First-principles data

Sc2InS in R3m, +3.38% shear strain between [0001] and [1-100] by WC => D(E) averaged from about 0.2 eV below to about 0.2 eV above EF 0.578 states/eV per atom, avg. Fermi velocity vF 3.491 10⁵ m/s
Si3C2Sn in P3m1 by DFT-PBEsol => elastic stiffness constant C33 308.2 GPa, elastic stiffness constant C44 66.07 GPa, Voigt-Reuss-Hill Poisson ratio ν_VRH 0.270, HV (empirical estimate) 10.24 GPa, polycrystalline P-wave velocity 7.199 km s⁻¹, transverse sound velocity vt of the polycrystalline aggregate 4.039 km s⁻¹
Sc2FeAl4Sn2 in I4/mmm by HSEsol => elastic stiffness constant C33 190.7 GPa, elastic stiffness constant C44 28.84 GPa, Voigt-Reuss-Hill Poisson ratio ν_VRH 0.282, polycrystalline P-wave velocity 5.718 km s⁻¹, transverse sound velocity vt of the polycrystalline aggregate 3.148 km s⁻¹, elastic Debye temperature θD 396.4 K
AgGaO8Se2 in C2/m, +3.6% uniaxial strain along [001] by MACE-MPA-0 (machine-learned potential) => volume 15.5 Å^3/atom